DFT results

Q: What does B2GP-PLYP-D3(BJ)//ωB97X-D3(BJ) give for the F⁻ + CBr⁺ ion-pair channel of gas-phase CFBr under electron impact (remark: not checked against measurements)?
A: The thermochemical threshold energy at 0 K is 10.25 eV.

Q: What does ωB97M-V//ωB97X-D3(BJ) give for PH⁻ formation by electron attachment to gas-phase PHBr with loss of a neutral bromine atom (remark: not checked against measurements)?
A: The thermochemical threshold energy at 0 K is 1.71 eV.

Task: estimate the r2SCAN-D4//ωB97X-D3(BJ) result for the gas-phase dissociative ionization e⁻ + MoF3Cl2 → MoF2Cl2⁺ + F + 2 e⁻ (remark: not checked against measurements).
Answer: thermochemical threshold energy at 0 K 12.81 eV

Task: estimate the ωB97M-V//ωB97X-D3(BJ) result for the gas-phase dissociative ionization e⁻ + InMe3(NCMe) → InMe3⁺ + MeCN + 2 e⁻ (NCMe: acetonitrile) (remark: not checked against measurements).
Answer: thermochemical threshold energy at 0 K 8.52 eV

Task: estimate the PBE0-D3(BJ)//ωB97X-D3(BJ) result for the gas-phase dissociative ionization e⁻ + Mg(NH2)(OiPr) → Mg(OiPr) + NH2⁺ + 2 e⁻ (remark: not checked against measurements).
Answer: thermochemical threshold energy at 0 K 14.42 eV

Q: What does CCSD(T)//ωB97X-D3(BJ) give for the gas-phase dissociative electron attachment e⁻ + P(tBu)Cl2 → P(tBu)Cl⁻ + Cl (remark: not checked against measurements)?
A: The thermochemical threshold energy at 0 K is 2.12 eV.

Q: What does PBE0-D3(BJ)//ωB97X-D3(BJ) give for the gas-phase dissociative ionization e⁻ + C3H6 → allyl + H⁺ + 2 e⁻ (parent molecule: propene, allyl: allyl radical)?
A: The thermochemical threshold energy at 0 K is 17.17 eV.

Q: What does PBE0-D3(BJ)//ωB97X-D3(BJ) give for dissociative ionization of gaseous SFCl into SCl + F⁺ + 2 e⁻ by electron impact (remark: not checked against measurements)?
A: The thermochemical threshold energy at 0 K is 20.86 eV.

Task: estimate the ωB97M-V//ωB97X-D3(BJ) result for electron-impact dissociative attachment of NbF2Cl gas forming NbFCl and F⁻ (remark: not checked against measurements).
Answer: thermochemical threshold energy at 0 K 2.58 eV

Q: What does PBE0-D3(BJ)//ωB97X-D3(BJ) give for the gas-phase dissociative ionization e⁻ + SiH(NHMe) → SiH + NHMe⁺ (rearranged) + 2 e⁻ (remark: not checked against measurements)?
A: The thermochemical threshold energy at 0 K is 10.28 eV.

Task: estimate the PBE0-D3(BJ)//ωB97X-D3(BJ) result for the gas-phase ion-pair formation e⁻ + MoO2MeCl → MoO2Me⁺ + Cl⁻ + e⁻ (remark: not checked against measurements).
Answer: thermochemical threshold energy at 0 K 9.57 eV

Q: What does PBE0-D3(BJ)//ωB97X-D3(BJ) give for the gas-phase dissociative ionization e⁻ + GeBrI3 → GeBrI2 + I⁺ + 2 e⁻ (remark: not checked against measurements)?
A: The thermochemical threshold energy at 0 K is 12.68 eV.

Q: What does r2SCAN-D4//ωB97X-D3(BJ) give for the gas-phase ion-pair formation e⁻ + BH(PH3) → B(PH3)⁺ + H⁻ + e⁻ (remark: not checked against measurements)?
A: The thermochemical threshold energy at 0 K is 10.64 eV.

Q: What does r2SCAN-D4//ωB97X-D3(BJ) give for the gas-phase dissociative ionization e⁻ + NiCl2(NHMe2) → NiCl2 + HNMe2⁺ + 2 e⁻ (remark: not checked against measurements)?
A: The thermochemical threshold energy at 0 K is 9.37 eV.

Q: What does PBE0-D3(BJ)//ωB97X-D3(BJ) give for the gas-phase dissociative ionization e⁻ + CHBr → CH + Br⁺ + 2 e⁻ (remark: a ground state's spin is unsure)?
A: The thermochemical threshold energy at 0 K is 15.19 eV.

Q: What does r2SCAN-D4//ωB97X-D3(BJ) give for electron-impact ion-pair formation of W⁺ and Cl⁻ from gas-phase WCl (remark: not checked against measurements; includes a large, rough spin-orbit shift)?
A: The thermochemical threshold energy at 0 K is 8.59 eV.